With r2SCAN+SOC, we obtain for a neutral Pt-site vacancy (V_Pt) (next to 4 Au and 8 Pt) in Pt₆AuGa (No. 123) (32-atom supercell, referenced to the pure elements) a defect formation energy of 1.03 eV.
With hybrid DFT (HSE06), we obtain for Ti₂NbP (No. 63) a heat of formation of -0.93 eV atom⁻¹.
With DFT (r2SCAN), we obtain for a neutral Rh-site vacancy (V_Rh) (site 2 of 4) in ordered Sr₀.₇₅Ca₀.₂₅Rh₂ (No. 8) (supercell size: 36 atoms) (remark: doubtful: the average over energy may be far from the value at the Fermi level itself, and can even change the other way) a mean density of states in a window of roughly ±0.4 eV centred on EF of 0.965 states/eV per atom.
With DFT (r2SCAN), we obtain for the (010) surface of ScInN2 (Pmma) (8.1 Å film) a CBM depth below vacuum of 3.60 eV.
Calculations on TiPt₂CuAl₂(110) (No. 10) (11.3 Å slab) with hybrid DFT (HSE06) (remark: doubtful: it includes the strain energy of another functional's geometry) yield a specific surface energy of 0.69 J m⁻².
Calculations on Mg₄VO₅(001) (No. 87) (4.2 Å slab) with hybrid DFT (HSE06) (remark: not the ground state) yield a largest atomic spin magnetic moment of 2.408 μ_B.
Calculations on a neutral Y-site vacancy (V_Y) (14-fold site) in Y₆RhIn₂ (No. 189) (supercell size: 27 atoms) with DFT (r2SCAN) yield a mean density of states in a window of roughly ±0.4 eV centred on EF of 1.081 states/eV per atom.
Calculations on a substitutional Ag impurity at the Pd site (Ag_Pd) in A15 V₃Pd (1 in every 8 substituted) with AM05 yield a mean density of states in a window of roughly ±0.4 eV centred on EF of 1.364 states/eV per atom.